Computed values

| crystal | symmetry | system | functional | remark | result | measured |
|---|---|---|---|---|---|---|
| SiTe | Cmc21 | +1.5% uniaxial strain along [001], other dimensions held | hybrid DFT (HSE06) | - | calculated smallest direct gap 0.889 eV | - |
| HfSn<sub>2</sub>S<sub>4</sub>Se<sub>2</sub> | No. 164 | - | MACE-MPA-0+D3(BJ) (machine-learned potential) | - | elastic constant C44 8.79 GPa; Poisson's ratio (Hill average) 0.260 | - |
| MgCd<sub>2</sub>HgSe<sub>4</sub> | No. 156 | - | DFT (PBEsol) | without LO-TO splitting | top optical phonon 281 cm-1 | - |
| Mn<sub>2</sub>CoMg | No. 216 | - | SevenNet-0 (machine-learned potential) | not the ground state | volume 13.5 Å³/atom | - |
| Ta<sub>3</sub>NbO<sub>10</sub> | No. 8 | +0.8% isotropic strain within the (001) plane | DFT (r2SCAN) | - | volume 14.0 Å³/atom | - |
| Zn2CdHg2Se2Te3 | P1 | P1 order with 59% unlike pairs | hybrid DFT (HSE06) | - | calculated band gap 1.01 eV | - |
| HfRh5 | Cmmm | +1% biaxial strain in the (001) plane | DFT (r2SCAN) | - | calculated band gap 0.00 eV | - |
| Mg<sub>2</sub>Y<sub>3</sub>Sn | No. 164 | +2.4% isotropic strain within the (0001) plane | hybrid DFT (HSE06) | - | density of states within about 0.2 eV of the Fermi level 0.465 states/eV per atom | - |
| ZrPt<sub>2</sub>Se<sub>3</sub>Te<sub>3</sub> | No. 157 | in the unit cell of TiPt<sub>2</sub>Se<sub>3</sub>Te<sub>3</sub> | HSE06+D3(BJ) | doubtful | calculated smallest direct gap 0.384 eV | - |
| Y<sub>2</sub>MnPt<sub>9</sub> | No. 139 | - | DFT (PBEsol) | not the ground state | energy of formation -0.72 eV/atom | - |
| marcasite-type iron diselenide | No. 58 | - | hybrid DFT (HSE06) | - | calculated smallest direct gap 2.207 eV | - |
| yttrium monoselenide | No. 216 | - | DFT-LDA | - | bulk modulus 60 GPa | YSe (Fm-3m): bulk modulus 82 GPa |